First-principles data

r2SCAN run on thallium hafnium sulfide (Tl2HfS3) (space group P21/m, No. 11) finished: total magnetic moment per atom = 0.0 μB per atom
PBE run on zirconium oxysulfide (ZrOS) (space group Pnma, No. 62) finished: total magnetic moment per atom = 0.0 μB per atom
PBE run on ScSbO4 (space group Cmmm, No. 65) finished: total magnetic moment per atom = 0.0 μB per atom
PBE run on MgRu (space group Pm-3m) finished: total magnetic moment per atom = 0.0 μB per atom
HSE06 run on K2Cu2GeS4 (space group I222, No. 23) finished: total magnetic moment per atom = 0.0 μB per atom
r2SCAN run on K3(BH4)(B12H12) (space group R3, No. 146) finished: total magnetic moment per atom = 0.0 μB per atom
PBE run on lithium uranium sulfide (Li2US2) (space group I4/mmm, No. 139) finished: total magnetic moment per atom = 0.7 μB per atom
r2SCAN run on Ba2GdCu3O7 (space group Pmmm) finished: total magnetic moment per atom = 0.0 μB per atom